Calculated properties

r2SCAN+rVV10 gives HCl-adsorbed rutile TiO$_2$(110) (surface density 3.5 HCl nm⁻², no preadsorbed species) (periodic surface cell, 1.15 nm² in area) (remark: a rebuilt layer, which a real surface needn't reach; from a provisional projection; sensitive to the slab's thickness) a mean ICOHP of the intact back bonds to Ti before the modification (surface O bonded to 1 H of the added atoms) of -6.06 eV and a mean ICOHP of the intact back bonds to Ti after the modification (surface O bonded to 1 H of the added atoms) of -3.81 eV.